Crystal & Space group & System & Theory & Result & measured \\
\hline
gamma-InSe & - & - & HSE06+D3 & theoretical widest gap near the Fermi level 1.213 eV; theoretical gap between filled and empty levels 1.213 eV & band gap = 1.25 eV (γ, single crystal, 298 K, PL peak energy, exfoliated multilayer flake about 20 nm thick, photoluminescence) \\
tetragonal SrMo2Si2C & P4/mmm, tetragonal & point defect N_C, substituted fraction x = 1/4 & r²SCAN & density of states within about 0.4 eV of the Fermi level 0.456 states/eV per atom & - \\
Ir3Pt & P4/mmm & (110) surface, 5.8 Å film & r²SCAN & surface energy 2.81 J/m2 & - \\
rhombohedral ZnAlAsSe & R3m, rhombohedral & - & PBEsol & hole mass (harmonic mean over directions) 0.234 m_e; shear modulus (Hill average) 34.19 GPa; Young's modulus (Hill average) 87.84 GPa; elastic constant C11 120.5 GPa; elastic constant C12 45.24 GPa & - \\
orthorhombic Fe3Co4 & Fmmm, orthorhombic & - & r²SCAN & density 8.493 g/cm³; mean distance to the nearest neighbour 2.455 Å; mean distance from Fe to its 12 nearest neighbours 2.552 Å & - \\
YMoN3 & P21/m & (010) surface, 7.3 Å film & revTPSS & electron affinity 2.79 eV & - \\
V2HfMoO8 & Cmm2 & (010) surface, 10.0 Å film & HSE06 & magnetic moment 0.28 μB/atom & - \\
tetragonal Pd4Ag3Te & I4/mmm, tetragonal & neutral point defect V_Ag (14-fold site), relative to the pure elements, supercell of 32 atoms & PBEsol & formation energy 1.21 eV & - \\